adsorbed SiBrCl on Si-terminated tetragonal WSi$_{2}$(112) by rev-vdW-DF2 -> q$_{Bader}$(ads) -0.11 e, ΔΦ upon adsorption (1 adsorbate per 1.24 nm²) 0.29 eV, maximum harmonic vibrational wavenumber of the adsorbate 506 cm-1
zinc-blende GaAs (F-43m), Ti on Ga's site, charge +1, no free-carrier scattering, 1e20 defects/cm³ by PBEsol (partly with r2SCAN force constants) + T-matrix and Boltzmann transport (remark: the same calculation in r2SCAN missed its lab check on dopants that give free carriers; from a small supercell, whose images affect the defect strongly) -> average mass-only phonon-defect scattering rate at 0.5 THz 0.0013 ns⁻¹, average mass-only phonon-defect scattering rate at 1 THz 0.026 ns⁻¹, average mass-only phonon-defect scattering rate at 1.5 THz 0.23 ns⁻¹, average mass-only phonon-defect scattering rate at 2 THz 1.7 ns⁻¹, average mass-only phonon-defect scattering rate at 3 THz 6.5 ns⁻¹, average mass-only phonon-defect scattering rate at 4 THz 0.92 ns⁻¹
the gas-phase dissociation SiCl(OMe)⁺ → SiCl⁺ + OCH3 by ωB97M-V//ωB97X-D3(BJ) (remark: not checked against measurements) -> reaction energy for dissociation at 0 K 2.79 eV
model 2 of an O vacancy with added 2 F near the a-SiO$_{2}$/a-InGaZnO$_{4}$ interface, depth in a-SiO$_{2}$ = 1.7 Å, relative to interface 1 by HISS (remark: one site in one model; not checked against measurements) -> total detachment energy of 2 F to free atoms at unchanged charge state 0 12.05 eV, energy released on binding 2 free F atoms, for E$_{F}$ = E$_{CBM}$ of amorphous InGaZnO$_{4}$ 12.05 eV
Mo(100) with one Mo atom 4.6 Å below the surface replaced by Ge by r2SCAN+rVV10 on rescaled rev-vdW-DF2 geometries (remark: the same calculation in rev-vdW-DF2 missed its lab check on pure metals) -> energy to replace one molybdenum atom with germanium using the elemental solids as reservoirs 0.37 eV
amorphous HfO2 between Ti3AlC(001) electrodes, Al atom (bonded to 8 Ti at 2.65 to 2.92 Å and 1 Hf at 3.13 Å; in the electrode's outer plane) in a stack by LAK ΔSCF on r2SCAN geometries (remark: atoms' shifts narrowly missed their lab check; one small model of the interface; the stack's own moments are left out) -> Fermi-level-referenced Al 2p binding energy (calibrated with one measured line) 71.78 eV
calcium–tungsten neutral-atom pair in isolation, lowest-lying state found, central collision (b = 0), energy in the centre-of-mass frame by scalar-relativistic Hartree-Fock (remark: not checked against measurements) -> distance of closest approach at 300 eV 0.848 Å, distance of closest approach at 1000 eV 0.613 Å, distance of closest approach at 3000 eV 0.4353 Å
amorphous Al2O3 between Mo(110) electrodes, Mo atom (bonded to 1 O at 2.08 Å, 9 Mo at 2.63 to 3.14 Å and 1 Al at 3.04 Å; in the electrode's outer plane) in a stack by PBEsol ΔSCF on r2SCAN geometries (remark: atoms' shifts narrowly missed their lab check; one small model of the interface; the stack has a lower, rebuilt form) -> Fermi-level-referenced Mo 3d5/2 binding energy (calibrated with one measured line) 228.19 eV, shift in Mo 3d binding energy from its average over the electrode's interior molybdenum atoms 0.06 eV, initial-state (IS) term of the Mo 3d core-level shift (CLS) with the mean line inside the electrode set to zero 0.18 eV, final-state effect on the molybdenum 3d binding energy relative to the average inside the electrode -0.12 eV
(32-51) twin boundary of hexagonal close-packed Ru by r2SCAN (remark: not checked against measurements) -> work of separation of the interface 5.12 J/m^2
Co on Pt's site in free-standing monolayer 1T-PtS2 by HSE06 (remark: a hybrid suits the metal reservoir poorly; not checked against measurements) -> formation energy when neutral (from hcp Co and fcc Pt) 0.96 eV
rock salt zirconium mononitride (Fm-3m), hydrogen on the nitrogen site (H$_{\mathrm{N}}$) by r2SCAN (remark: not checked against measurements) -> principal value of the isotropic elastic dipole tensor, P (positive = expansive) 0.0 eV
gas-phase reaction Ru(iPr-amd)2 + H2O → Ru(OH)(iPr-amd) + HiPr-amd, iPr-amd: N,N'-diisopropylacetamidinato by ωB97M-V//PBE0-D3(BJ) (remark: not checked against measurements) -> reaction enthalpy change, ΔH$_{rxn}$ (298 K) 115.6 kJ/mol, free energy change ΔG for the reaction at 298 K, 1 bar 90 kJ/mol, free energy change ΔG for the reaction at 500 K, 1 bar 74 kJ/mol, free energy change ΔG for the reaction at 700 K, 1 bar 58 kJ/mol
low-density amorphous structure of InGaZnO$_{4}$ at 5.24 grams per cubic centimetre, O atom (bonded to 1 In, 1 Ga and 1 Zn; 3.47 Å from the defect) at interstitial H (charge +1; as a hydroxyl; nearest metals In at 2.6 Å, Zn at 2.7 Å, Zn at 2.7 Å, Zn at 2.7 Å and Ga at 3.3 Å) by r2SCAN (remark: not checked against measurements; a learned potential made the glass; without the cell's charged background, about 0.2 eV higher per unit of positive charge; with the core hole its sign may differ) -> initial-state ΔBE(O 1s) vs. the O mean in the defect-free film -0.19 eV, initial-state oxygen 1s core-electron binding energy minus that of the same atom without the defect 0.05 eV
amorphous HfO2 with 6.7 OH per nm², reaction O-H* + HfCpCl3 → O-Hf(C5H5)Cl2* + HCl (HfCpCl3 = trichloro(cyclopentadienyl)hafnium) at a full inhibitor layer of (dimethylamino)trimethylsilane (bound by SiMe3(NMe2) + H* → SiC3H9* + C2H7N; 2.5 per nm²), 1.19 nm² cell, gas at 10 Pa by transition-state theory on rev-vdW-DF2//r2SCAN+rVV10 (remark: not checked against measurements; from a constrained structure, not a true saddle; one patch of a glass that a learned potential made; with estimated vibrations) -> log₁₀ of the net reaction rate per surface site (s⁻¹) at 150 °C, side reactions ignored -14.7, log₁₀ of the net reaction rate per surface site (s⁻¹) at 250 °C, side reactions ignored -12.5, log₁₀ of the net reaction rate per surface site (s⁻¹) at 350 °C, side reactions ignored -10.9
SiHCl* → SiCl* + H* on Si-terminated HfSi(210) (b < c < a) by RPBE//rev-vdW-DF2 -> activation barrier relative to the adsorbed reactant 0.53 eV
gas-phase ion-pair formation e⁻ + Si(O)MeF → SiOF⁻ + CH3⁺ + e⁻ by CCSD(T)//ωB97X-D3(BJ) (remark: not checked against measurements) -> 0 K thermochemical limit for the reaction 10.62 eV